Calculated properties

Within GGA-PBEsol, diffusion of the pair of substitutional P and a vacancy on Si sites in bulk MnP-type NiSi (remark: not checked against measurements) is found to have an energy barrier for migration of 1.58 eV.